Computed values

formula & case & theory & remark & E_surf [J/m^2] \\
\hline
B2 thallous chloride & (100)-oriented surface & r2SCAN meta-GGA & may be polar & 1.0 \\